Calculated properties

| formula | space group | system | theory | remark | result | lab value |
|---|---|---|---|---|---|---|
| ordered Hf0.5Zr0.5O2 | P4/nmm | - | TPSSh | - | calculated electronic band gap 4.52 eV | - |
| Cu4AgGa | Cmmm | - | HSE06 | - | average volume per atom 13.5 Å³/atom | - |
| Hf3S2SeTe3 | R3 | - | HSEsol | - | calculated electronic band gap 0.22 eV | - |
| V2MoTe6 | C2/m | - | r2SCAN+rVV10 | - | ΔHf -0.34 eV/atom | - |
| Lu2C2N4O | C2/c | -1% (001) biaxial strain | HSE06 | - | distance from N to its farthest first-shell neighbor 1.227 Å; lattice strain Δd/d0 of the (001) planes 0.642 % | - |
| In7PAs4Sb2 | R3m | +4.5% (10-10) biaxial strain | PET-OMat-S (machine-learned potential) | - | average volume per atom 32.9 Å³/atom | - |
| Cd7BeS6Se2 | P3m1 | - | TASK | - | direction-averaged hole mass mh (harmonic mean) 0.559 m0 | - |
| Heusler VCo2Ga | - | - | PBEsol | - | lattice parameter along the a axis 5.683 Å; density 8.633 g cm⁻³; mean nearest-neighbour (NN) spacing 2.461 Å | a = 5.786 Å (L2_1) |
| Ta4N5 | I4/m | - | SOGGA | - | mean density of states in a window of roughly ±0.2 eV centred on EF 0.175 states/eV per atom | - |
| CuAg3Al3 | R3m | - | PET-OMat-S (machine-learned potential) | - | elastic stiffness c44 27.93 GPa; ν (Hill average) 0.354; longitudinal sound velocity vl (polycrystalline) 4.405 km/s; transverse wave speed cT in a polycrystalline solid 2.095 km/s; Debye temperature from elastic constants 277.2 K | - |
| Sc2Ti2CrAl3 | I-4m2 | - | LDA | - | calculated electronic band gap 0.00 eV | - |
| In2Ga2BAs5 | R3m | -4.5% biaxial strain in the (0001) plane, other dimensions held | r2SCAN | - | mean density of states in a window of roughly ±0.2 eV centred on EF 0.027 states/eV per atom; strain energy 52.06 meV atom⁻¹; average in-plane stress (tensile positive) -8.747 GPa | - |
| Ta2NbSiC4 | P3m1 | - | TM | - | average volume per atom 13.0 Å³/atom | - |
| TiMnRu2 | P4/mmm | - | PBEsol | - | orbital moment m_orb of the most strongly magnetic element 0.038 Bohr magnetons | - |
| LaPdCuZn | R3m | -1.5% (0001) biaxial strain | r2SCAN+rVV10 | - | mean density of states in a window of roughly ±0.2 eV centred on EF 0.581 states/eV per atom; average band velocity magnitude at EF 5.167 10⁵ m/s; strain energy 3.805 meV atom⁻¹; average in-plane stress (tensile positive) -2.047 GPa | - |
| Ni2Co3Pd2 | C2/m | - | PBEsol | - | average volume per atom 11.7 Å³/atom | - |
| Au5Zn | P-62m | - | r2SCAN | - | average volume per atom 17.0 Å³/atom | - |
| Cs2Sr2AsSb | P4mm | - | PBEsol | - | average volume per atom 43.1 Å³/atom | - |
| C4H5ClN2O4 | P2_1/c | - | HSE06+D3 | - | minimum first-shell coordination distance d_min of Cl 1.427 Å; distance from Cl to its farthest first-shell neighbor 1.439 Å | - |
| CoAgPtNiAl4 | Pmmm | - | HSE12s | doubtful: it relaxed to a cell whose proportions differ from the given one's by over 8% | average volume per atom 13.6 Å³/atom | - |
| C4H9Cl2F3O3PTeSb | P2_1/c | - | r2SCAN+D3(BJ) | without LO-TO splitting | highest Γ-point phonon frequency 3175 cm-1 | - |
| Ag5Pt4Ni | Pmmm | - | PBEsol | - | bulk modulus 183 GPa | - |
| W2MoS4Se2 | P-6m2 | - | r2SCAN+rVV10 | - | average volume per atom 19.5 Å³/atom | - |
| stannite Cu2HgGeS4 | - | uniaxially strained by -1% along [100] | HSE06 | - | c 10.64 Å; density 5.449 g cm⁻³; mean nearest-neighbour (NN) spacing 2.301 Å; minimum first-shell coordination distance d_min of Cu 2.327 Å; distance from Cu to its farthest first-shell neighbor 2.328 Å; mean ε_trans 0.395 % | unstrained Cu2HgGeS4 (stannite, I-42m): a = 5.49, c = 10.55 Å (300 K), density = 5.53 g/cm³ (300 K, X-ray) |